Calculated properties

hexagonal Mg₃ReH₇ (P6₃/mmc) | PET-OMAD-S+D3(BJ) (machine-learned potential) | V/N: 9.2 Å³/atom
rhombohedral ordered Sc₀.₇₅In₀.₂₅N (R3̄m) | GGA-PBE | V/N: 11.9 Å³/atom